First-principles data

We ran r²SCAN on an O atom (bonded to 3 Ga; 3.04 Å from the defect) at an O vacancy holding one H (charge -1; as H on metal; the missing O was bonded to 3 Ga; nearest metals Ga at 1.5 Å, Ga at 1.7 Å, Ga at 2.1 Å, Ga at 3.2 Å and Ga at 3.4 Å) in amorphous Ga-Zn oxide (Ga:Zn = 5:1) (remark: such values missed their lab check; a learned potential made the glass; metals trap two of the electrons, and in HSE06 such forms are almost never as stable as charge +1) and found that its C_Q (e²qQ/h) of ¹⁷O is 4.65 MHz and its electric field gradient asymmetry parameter is 0.59. We ran scalar-relativistic r²SCAN on a free pair of neutral hydrogen and lutetium atoms (μ < 0 if Lu is δ−, lowest-energy electronic solution found) and found that its dipole moment at a separation of 1.3 Å is 0.70 D, its dipole moment at a separation of 1.4 Å is 0.74 D and its dipole moment at a separation of 1.5 Å is 0.83 D. When C15 ZrNi2 (crystal structure from r2SCAN) is calculated with HSE06 + Boltzmann transport with a constant mean free path (remark: not checked against measurements; the lattice has imaginary phonons at 295 K in one or more functionals), the Δρ_⊥/ρ_0 (orbital, averaged over three axes, Bλ = 100 T·nm) is 1.7 %, the Δρ_⊥/ρ_0 (orbital, averaged over three axes, Bλ = 1000 T·nm) is 47 %, the longitudinal orbital MR (three-axis average, field × mean free path = 100 T nm) is 0.91 % and the longitudinal orbital MR (three-axis average, field × mean free path = 1000 T nm) is 13 %. We ran HSE on interstitial Ru in wurtzite AlN (P63mc) and found that its Ru–N nearest-neighbour bond length for charge +3 is 2.00 angstrom, its Ru–N nearest-neighbour bond length for charge +2 is 2.14 angstrom, its Ru–N nearest-neighbour bond length for charge +1 is 2.22 angstrom, its Ru–N nearest-neighbour bond length for charge 0 is 2.17 angstrom, its Ru–N nearest-neighbour bond length for charge -1 is 1.95 angstrom and its Ru–N nearest-neighbour bond length for charge -2 is 2.04 angstrom. We ran DFT-LDA on boron-doped wurtzite AlN (2.08% of cation sites) (stress-free, single Al47BN48 special quasirandom structure, collective polarization reversal through the hexagonal-BN-like intermediate) (remark: not checked against measurements) and found that its switching barrier E_b is 206.8 meV per formula unit and its relative energy of the reversed state (initial state = 0, dopants not redistributed) is 0.0 meV per formula unit. We ran PBEsol on HSE06 geometries on the germanium–zinc complex (Ge_Si–Zn_Si) in Si (charge +1, spin 3/2, about C3v symmetry, nucleus: Si with 3 Si at 2.34 Å and 1 Zn at 2.44 Å, 2.44 Å from the atom with the most spin, mean of 3 alike) (remark: the ground state is unsure; probably depends on the cell's size; sensitive to the k-mesh) and found that its atomic spin population (Voronoi partitioning) is 0.167 electrons. We ran r²SCAN on one N atom replacing one O atom in amorphous In-Ga-Zn oxide (In:Ga:Zn atomic ratio 1:2:1) (O site originally coordinated by two Ga at 1.82 and 1.90 Å and one In at 2.20 Å) (remark: a learned potential made the glass; not checked against measurements, and a related check on crystals missed; the RPA puts such levels lower in energy; one site in one model) and found that its (+/-) charge transition level below the CBM is 0.83 eV. We ran HISS + transition-state theory with a kT/h prefactor on a Si dangling bond (backed by two Si and one Ge) near the interface of SiO2 on Si0.5Ge0.5(001) strained to Si (0.8 Å into the Si0.5Ge0.5 from interface 2, total charge 0, reaction: Si• + HF → Si-F + H) (remark: one path at one site in one model; the bonds that change differ from those named; the released atom ends up bonded, not free; not checked against measurements) and found that its log10 of the ZPE-corrected forward rate constant in s⁻¹ at 125 °C is -3.7, its log10 of the ZPE-corrected forward rate constant in s⁻¹ at 400 °C is 3.3, its decadic logarithm of the ZPVE-corrected rate constant of the reverse reaction in s⁻¹ at 125 °C is -13.4 and its decadic logarithm of the ZPVE-corrected rate constant of the reverse reaction in s⁻¹ at 400 °C is -2.4. When an O atom (bonded to 2 In and 2 Zn at 2.03 to 2.21 Å) in a-InGaZnO (In:Ga:Zn = 1:1:2) (defect-free, melt-quenched sample 1) is calculated with HSE06 on r²SCAN geometries (remark: such values missed their lab check; a learned potential made the glass), the C_Q (e²qQ/h) of ¹⁷O is 4.73 MHz. When TiO2 with a rutile-type crystal structure (monodomain P21/c phase in a (101) film epitaxially constrained to the RhO2 lattice, referred to ideal rutile axes, fixed strain, T = 0 K) is calculated with GGA-PBEsol (remark: the same calculation in r2SCAN+rVV10 missed its lab check; undoped rutile TiO2 comes out much too soft), the secant permittivity along the film normal between ±1 MV/cm is 321, the P_ind normal to the film (E = 1 MV/cm) is 28.33 μC/cm² and the stored energy density at an out-of-plane field of 1 MV/cm is 10.72 J/cm³. We ran LAK on r²SCAN geometries on an O atom (bonded to 3 In and 1 Ga; 3.37 Å from the defect) at an O vacancy holding one H (charge -1; as H on metal; the missing O was bonded to 3 In and 1 Zn; nearest metals In at 1.7 Å, In at 2.0 Å, In at 2.3 Å, In at 3.5 Å and In at 3.9 Å) in amorphous In-Ga-Zn oxide (In:Ga:Zn = 10:1:1) (remark: such values missed their lab check; a learned potential made the glass; it may ionize in a larger cell; metals trap two of the electrons, and in HSE06 such forms are almost never as stable as charge +1) and found that its C_Q (e²qQ/h) of ¹⁷O is 3.68 MHz. We ran CCSD(T)//ωB97X-D3(BJ) on the RuI(CO)2⁻ + CO channel of dissociative attachment to RuI(CO)3 in the gas phase (remark: not checked against measurements) and found that its 0 K thermochemical limit for the reaction is -1.69 eV. We ran transition-state theory with Eckart tunneling on PW6B95-D3(BJ)//ωB97X-D3(BJ) on the gas-phase ligand exchange SiH2I2 + Zn(C2H5)2 → SiH2ICH2CH3 + Zn(C2H5)I (remark: not checked against measurements) and found that its log10 of the bimolecular rate constant in cm³/(molecule·s) at 100 °C (high-pressure limit) is -23.0, its log10 of the bimolecular rate constant in cm³/(molecule·s) at 200 °C (high-pressure limit) is -21.5, its log10 of the bimolecular rate constant in cm³/(molecule·s) at 300 °C (high-pressure limit) is -20.5 and its log10 of the bimolecular rate constant in cm³/(molecule·s) at 400 °C (high-pressure limit) is -19.8. When the reaction Si-N + HF → Si-F + H-N of one molecule with one Si-N bond in non-crystalline Si4O5N2 (one representative 1.73 Å bond, attacked Si coordinated by 2 O and 2 N, leaving N by 3 Si at 131° and 131° to that bond) is calculated with PBE0-D3(BJ) on r²SCAN+rVV10 geometries (remark: not checked against measurements; a learned potential made the glass), the ΔE(free molecule + empty glass → pre-reaction complex) is -0.43 eV. When TiNi2Cu (#59) (top-surface normal (110), J ∥ [001], single crystal, p = 0, b > a setting) is calculated with r²SCAN + a Boltzmann size-effect model (remark: not checked against measurements; its bulk resistivity comes from a calculation that missed its lab check), the resistivity of a 5 nm wide square wire at 295 K is 85.5 micro-ohm cm, the resistivity of a 10 nm wide square wire at 295 K is 55.9 micro-ohm cm and the resistivity of a 20 nm wide square wire at 295 K is 41.2 micro-ohm cm. We ran HSE on oxygen vacancy (V_O) close to the interface between amorphous Al2O3 and amorphous In3GaZn2O8 (interface 2, depth 0.6 Å into a-In3GaZn2O8, CN(Al) = 1, CN(Ga) = 1, CN(In) = 1, Fermi energy at the a-In3GaZn2O8 VBM, molecular O2 as reference) (remark: one site in one model; not checked against measurements) and found that its formation energy, charge state +1 is 2.59 eV and its formation energy, charge state 0 is 4.88 eV. We ran r²SCAN+rVV10 on one Zr adatom on unsupported graphene with a hexagonal hexavacancy, one whole carbon ring taken out (at its landing site) (remark: this method missed its lab check) and found that its normal distance to the central plane of the 2D layer is 0.00 angstrom. When an O atom (bonded to 3 Ga; 2.43 Å from the defect) at interstitial H (charge -1; as H on metal; nearest metals Ga at 1.7 Å, Ga at 1.8 Å, Ga at 2.6 Å, Ga at 3.2 Å and Ga at 3.4 Å) in amorphous Ga2O3 is calculated with HSE06 on r²SCAN geometries (remark: such values missed their lab check; a learned potential made the glass; usually not the lowest form at this charge), the C_Q (e²qQ/h) of ¹⁷O is 6.09 MHz. When an In atom (with a share of the trapped electrons; neighbours O at 2.07, 2.11 and 2.20 Å; nearest metal Zn at 2.63 Å; 4.41 Å from the defect) at interstitial H (charge -1; as a hydroxyl; nearest metals In at 2.5 Å, Zn at 2.6 Å, Ga at 2.6 Å, In at 2.6 Å and In at 3.0 Å) in amorphous In-Ga-Zn oxide (In:Ga:Zn = 2:1:1) is calculated with LAK ΔSCF on r²SCAN geometries (remark: not checked against measurements; a learned potential made the glass; it may ionize in a larger cell; metals trap two of the electrons, and in HSE06 such forms are almost never as stable as charge +1; includes a lasting rearrangement of the glass; without the cell's charged background, about 0.2 eV higher per unit of positive charge), the In 3d chemical shift in binding energy, referenced to the average of all In sites in the defect-free film is -0.95 eV. We ran DD-RSH-CAM on Co on Al's site in zinc-blende AlAs (F-43m) (remark: this charge state isn't settled) and found that its Co–As nearest-neighbour bond length for charge 0 is 2.47 angstrom, its Δr(Co) from the lattice site, q = 0 is 0.00 angstrom, its Co–As nearest-neighbour bond length for charge -1 is 2.48 angstrom and its Δr(Co) from the lattice site, q = -1 is 0.02 angstrom. We ran harmonic transition-state theory on RPBE//rev-vdW-DF2 on Ir–ring bond cleavage in adsorbed Ir(cyclo[CCHCHCHCH]) on Ir(111), giving Ir* and cyclo[CCHCHCHCH]* and found that its log10 k_f(200 °C) in s⁻¹ is 4.5, its log10 k_f(300 °C) in s⁻¹ is 6.0, its log10 k_f(400 °C) in s⁻¹ is 7.1 and its log10 k_b (s⁻¹ per site, unit coverages) at 300 °C is 10.8. We ran HSE on B on Ge's site in alpha-quartz GeO2 (P3121) (charge 0, spin 1/2, about C1 symmetry, nucleus: B with 3 O at 1.37 to 1.38 Å, part of the defect, 2.53 Å from the atom with the most spin) (remark: in a test radical the isotropic part was over 25% off the all-electron value) and found that its smallest-magnitude principal value of the ¹¹B hyperfine tensor is -1.31 MHz, its boron-11 HFC principal value (second largest in magnitude) is -1.66 MHz, its largest-magnitude principal value of the ¹¹B hyperfine tensor is 2.31 MHz and its core polarisation term of the ¹¹B isotropic HFCC is 0.09 MHz. When an O atom (bonded to 3 In and 1 Ga; 3.58 Å from the defect) at an O vacancy holding two H (charge +2; as one H on metal and a hydroxyl; the missing O was bonded to 1 In and 2 Ga; nearest metals Ga at 1.7 Å, Ga at 2.2 Å, In at 2.4 Å, In at 3.2 Å and Ga at 3.4 Å) in amorphous In-Ga oxide (In:Ga = 3:1) is calculated with LAK on r²SCAN geometries (remark: such values missed their lab check; a learned potential made the glass; includes a lasting rearrangement of the glass), the C_Q (e²qQ/h) of ¹⁷O is 4.59 MHz. When one tungsten atom incorporated on the cobalt sublattice of CoSi2 at 1.9 Å below the Co/Si-terminated (110) face is calculated with RPBE on rescaled rev-vdW-DF2 geometries (remark: the same calculation in rev-vdW-DF2 missed its lab check on pure metals; reference state: metastable, as the impurity lies lower away from the site), the energy change on moving the impurity to this site from an equivalent site 3.8 Å below the surface is -0.03 eV. When a single Ir atom adsorbed on the Cu(100) surface at a biaxial tensile strain of 3% is calculated with r²SCAN+rVV10, the d(ad–Cu), shortest, most stable site is 2.39 angstrom, the perpendicular height over the clean surface's highest atom, in the most favorable site is 1.38 angstrom, the Bader charge at the preferred adsorption site is -0.54 e and the absolute Hirshfeld spin moment of the adatom at its most stable site is 0.45 μB. We ran PBEsol on r²SCAN+rVV10 geometries on Ba-alloyed RP Sr2TiO4 (4 Sr → Ba per 4 f.u.) (lowest arrangement found, stress-free, space group P4/nmm, the ideal Ruddlesden-Popper cell's axes a ≤ b) (remark: this method missed its lab check) and found that its electronic contribution to the permittivity along a is 5.25, its bb component of the electronic dielectric tensor is 5.25 and its c-axis electronic dielectric constant is 4.92. We ran rev-vdW-DF2 on Ti(cyclo[CCHCHCHCH])Cp adsorbed on Si-terminated C54-TiSi2(111) and found that its net Bader charge of the adsorbate is -0.27 e, its work function change upon adsorption at one adsorbate per 1.82 nm² is -0.74 eV and its highest adsorbate normal-mode frequency (harmonic approximation) is 3156 cm^-1. When the dissociative attachment process e + BF3(OH2) → F⁻ + BF2(OH2) in the gas phase is calculated with ωB97M-V//ωB97X-D3(BJ) (remark: not checked against measurements), the 0 K thermochemical limit for the reaction is 4.11 eV. We ran r²SCAN+rVV10 on a 5-atom Co cluster on TiN(111), with a full layer of O in the places of the next N (unreacted with the surface) (remark: this method missed its lab check; an idealized termination) and found that its energy of the heaped or upright form less the flat-lying form is -0.38 eV. When a C atom (bonded to 2 H, O and C; one of 5 alike) of intact adsorbed Nb(OEt)5 on α-cristobalite SiO2(101) with 4.9 single silanols per nm² (coverage 0.61 per nm²) is calculated with r²SCAN ΔSCF on r²SCAN+rVV10 geometries (remark: its lab check passed, but had no case like this), the BE(C 1s) relative to E_vac of the surface prior to adsorption (single-line experimental calibration) is 291.48 eV. We ran ωB97X-D3(BJ) on the gas-phase protolysis Co(acac)2 + HCOOH → Co(HCOO)(acac) + Hacac (Hacac: acetylacetone (enol), acac: acetylacetonate) and found that its Co-O bond length in the first product (bond formed by the reaction) is 2.06 angstrom, its Mayer bond order of the new Co-O bond in the first product is 0.93, its q_Hirshfeld(Co) in product 1 is 0.47 e, its H-O distance (new bond, second product) is 1.01 angstrom and its H–O Mayer bond order in the second product (new bond) is 0.86. We ran r²SCAN on HSE06 geometries on vanadium (V, which isn't a vacancy) on Ga's site in InGaZnO4 (P2/m) (Ga and Zn ordered in rows, charge +1, spin 1/2, about Cs symmetry, nucleus: O with 1 V at 1.71 Å and 2 Zn at 2.05 Å, 1.71 Å from the atom with the most spin) and found that its nuclear quadrupole coupling constant of ¹⁷O is 2.13 MHz and its atomic spin population (Voronoi partitioning) is -0.051 electrons.